Computed values

crystal, space group, method, bulk modulus [GPa]
tetragonal HfRh2Pt, P4/mmm, DFT (PBEsol), 253
MgB, R-3m, r2SCAN meta-GGA, 96
HfNb, P21/m, HSEsol, 134
trigonal Fe2Co3Sn, P-3m1, HSE06 hybrid DFT, 162